| crystal | symmetry | system | theory | directionally averaged tensile surface stress [N/m] |
|---|---|---|---|---|
| triclinic In2(C2O4)(SeO3)2·4H2O (001) | P-1 | terminated by O over O and H | r2SCAN+rVV10 | 0.5 |
| WMn2B4 | Immm | (112) surface, ending in B over MnB | r2SCAN | 4.2 |
| B2 TiCo | Pm-3m | (111) surface, ending in half a plane of Co over Ti | r2SCAN | 2.4 |
| orthorhombic GaHf3N (130) | Cmcm | terminated by Ga over Hf | r2SCAN | 2.5 |
| trigonal Al2SrSi2 (0001) | P-3m1 | terminated by Al over Si | r2SCAN | 0.1 |
| orthorhombic IrYGe2 (100) | Immm | terminated by IrYGe2 over IrYGe2 | r2SCAN | 1.7 |
| hexagonal Pb3NiEr5 (10-10) | P63/mcm | terminated by Pb over Er | r2SCAN | 1.4 |
| orthorhombic In2GeS4 (100) | Pnma | terminated by S over Ge | r2SCAN | 0.8 |
| orthorhombic Hf2BaF11 (010) | Ibam | terminated by a half layer of BaF over 2 F | r2SCAN | 0.1 |
| tetragonal LaBaO (100) | P4/nmm | terminated by LaBaO over LaBaO | r2SCAN+rVV10 | 0.0 |
| Y2Rh3Pt | R-3m | (10-11) surface, ending in half a plane of Rh over Y | r2SCAN | 2.4 |
| orthorhombic Pd4Eu3As4 (001) | Pmmm | terminated by a half layer of Eu over As | r2SCAN | 0.1 |
| TbAg2Si2 | I4/mmm | (001) surface, ending in half a plane of Ag over Si | r2SCAN | 0.0 |
| tetragonal Fe5B3 (101) | I4/mcm | terminated by a half layer of B over Fe, B and Fe | r2SCAN | 2.7 |
| rock salt MgSe (311) | - | terminated by a half layer of Mg over Se | r2SCAN | -0.2 |
| BaCu2Ga | R-3m | (10-11) surface, ending in half a plane of Ga over Cu | r2SCAN | 0.4 |